DFT results

Formula & Theory & Remark & Result \\
\hline
a single Au adatom on Rh(111) under 3% of biaxial compression & transition-state theory on PBEsol & not checked against measurements; only a scale, as the barrier is under 3 kT & single-path hopping rate in the most favourable direction at 250 °C 7.5e+10 s⁻¹; single-path hopping rate in the most favourable direction at 400 °C 1.4e+11 s⁻¹ \\
isolated Pt adatom on single-layer WS$_{2}$ & transition-state theory on PBEsol with r2SCAN+rVV10's prefactor & the same calculation in r2SCAN+rVV10 missed its lab check on barriers & single-path hopping rate in the most favourable direction at 25 °C 4.4 s⁻¹; single-path hopping rate in the most favourable direction at 100 °C 1200 s⁻¹; single-path hopping rate in the most favourable direction at 250 °C 730000 s⁻¹; single-path hopping rate in the most favourable direction at 400 °C 2.5e+07 s⁻¹ \\
single Co atom adsorbed on Cu(110) at a biaxial strain of −1.5% & transition-state theory on r2SCAN+rVV10 & not checked against measurements & single-path hopping rate in the most favourable direction at 25 °C 2e+07 s⁻¹; single-path hopping rate in the most favourable direction at 100 °C 2.2e+08 s⁻¹; single-path hopping rate in the most favourable direction at 250 °C 3.4e+09 s⁻¹; single-path hopping rate in the most favourable direction at 400 °C 1.5e+10 s⁻¹ \\
a single Ge adatom on bare NiAl(110) & transition-state theory on r2SCAN+rVV10 & this method missed its lab check on barriers & single-path hopping rate in the most favourable direction at 25 °C 540000 s⁻¹; single-path hopping rate in the most favourable direction at 100 °C 1.3e+07 s⁻¹; single-path hopping rate in the most favourable direction at 250 °C 4.7e+08 s⁻¹; single-path hopping rate in the most favourable direction at 400 °C 3.4e+09 s⁻¹ \\
Co on Pt(111)-supported pseudomorphic bilayer Ru (one adatom) & transition-state theory on RPBE with r2SCAN+rVV10's prefactor & not checked against measurements; the added element's arrangement is assumed & single-path hopping rate in the most favourable direction at 25 °C 3.7e+07 s⁻¹; single-path hopping rate in the most favourable direction at 100 °C 3.7e+08 s⁻¹; single-path hopping rate in the most favourable direction at 250 °C 5.2e+09 s⁻¹; single-path hopping rate in the most favourable direction at 400 °C 2.2e+10 s⁻¹ \\
one adsorbed Rh atom on an Au(100) substrate & transition-state theory on PBEsol with r2SCAN+rVV10's prefactor & the same calculation in r2SCAN+rVV10 missed its lab check on barriers; the adatom is metastable, as it's lower once it enters or rearranges the surface; functionals disagree on its spin & single-path hopping rate in the most favourable direction at 25 °C 2.5e-11 s⁻¹; single-path hopping rate in the most favourable direction at 100 °C 1.1e-06 s⁻¹; single-path hopping rate in the most favourable direction at 250 °C 0.23 s⁻¹; single-path hopping rate in the most favourable direction at 400 °C 200 s⁻¹ \\
a single Mn adatom on Ti(0001) under 3% of biaxial compression & transition-state theory on PBEsol & not checked against measurements; the search for paths was incomplete; the adatom is metastable, as it's lower once it enters or rearranges the surface; probably depends on the cell's size; functionals disagree on its spin; the clean slab's structure differs between functionals; only a scale, as the barrier is under 3 kT & single-path hopping rate in the most favourable direction at 400 °C 3.5e+11 s⁻¹ \\
single gallium atom on the ruthenium (0001) surface covered by a full monolayer of hydrogen at fcc hollow sites & transition-state theory on r2SCAN+rVV10 & this method missed its lab check on barriers & single-path hopping rate in the most favourable direction at 25 °C 4.4e+10 s⁻¹ \\
isolated Mn atom on a WSe$_{2}$ monolayer under 1.5% in-plane biaxial tensile strain & transition-state theory on r2SCAN+rVV10 & this method missed its lab check on barriers; only a scale, as the barrier is under 3 kT & single-path hopping rate in the most favourable direction at 400 °C 3.3e+11 s⁻¹ \\
one adsorbed Si atom on an Ni(100) substrate & transition-state theory on r2SCAN+rVV10 with RPBE's prefactor & this method missed its lab check on barriers & single-path hopping rate in the most favourable direction at 25 °C 2.7e-05 s⁻¹; single-path hopping rate in the most favourable direction at 100 °C 0.085 s⁻¹; single-path hopping rate in the most favourable direction at 250 °C 850 s⁻¹; single-path hopping rate in the most favourable direction at 400 °C 140000 s⁻¹ \\
a single Pt adatom on Ta(110) under 1.5% of biaxial compression & transition-state theory on r2SCAN+rVV10 & not checked against measurements & single-path hopping rate in the most favourable direction at 25 °C 15 s⁻¹; single-path hopping rate in the most favourable direction at 100 °C 2300 s⁻¹; single-path hopping rate in the most favourable direction at 250 °C 720000 s⁻¹; single-path hopping rate in the most favourable direction at 400 °C 1.7e+07 s⁻¹ \\
one adsorbed Nb atom on an W(211) substrate & transition-state theory on PBEsol & the same calculation in r2SCAN+rVV10 missed its lab check on barriers & single-path hopping rate in the most favourable direction at 25 °C 20 s⁻¹; single-path hopping rate in the most favourable direction at 100 °C 3400 s⁻¹; single-path hopping rate in the most favourable direction at 250 °C 1.2e+06 s⁻¹; single-path hopping rate in the most favourable direction at 400 °C 3.1e+07 s⁻¹ \\
single Ta adatom on clean TiC(100) & transition-state theory on rev-vdW-DF2 with r2SCAN+rVV10's prefactor & the same calculation in r2SCAN+rVV10 missed its lab check on barriers & single-path hopping rate in the most favourable direction at 25 °C 2.5e-05 s⁻¹; single-path hopping rate in the most favourable direction at 100 °C 0.082 s⁻¹; single-path hopping rate in the most favourable direction at 250 °C 840 s⁻¹; single-path hopping rate in the most favourable direction at 400 °C 140000 s⁻¹ \\
a single Zn adatom on monolayer 1T-HfS2 & transition-state theory on PBEsol & the same calculation in r2SCAN+rVV10 missed its lab check on barriers; the prefactor is assumed, and may be tenfold off; only a scale, as the barrier is under 3 kT & single-path hopping rate in the most favourable direction at 250 °C 7e+11 s⁻¹; single-path hopping rate in the most favourable direction at 400 °C 1.7e+12 s⁻¹ \\
a single Zr adatom on bare anatase TiO2(101) & transition-state theory on HSE06//r2SCAN+rVV10 with r2SCAN+rVV10's prefactor & the same calculation in r2SCAN+rVV10 missed its lab check on barriers; the adatom is metastable, as it's lower once it enters or rearranges the surface; the program warned about an electronic state & single-path hopping rate in the most favourable direction at 25 °C 1.5e-14 s⁻¹; single-path hopping rate in the most favourable direction at 100 °C 3.2e-09 s⁻¹; single-path hopping rate in the most favourable direction at 250 °C 0.0038 s⁻¹; single-path hopping rate in the most favourable direction at 400 °C 8.7 s⁻¹ \\
W on Mo(110)-supported pseudomorphic bilayer Ta (one adatom) & transition-state theory on PBEsol with r2SCAN+rVV10's prefactor & not checked against measurements; the added element's arrangement is assumed & single-path hopping rate in the most favourable direction at 25 °C 46 s⁻¹; single-path hopping rate in the most favourable direction at 100 °C 6200 s⁻¹; single-path hopping rate in the most favourable direction at 250 °C 1.7e+06 s⁻¹; single-path hopping rate in the most favourable direction at 400 °C 3.8e+07 s⁻¹ \\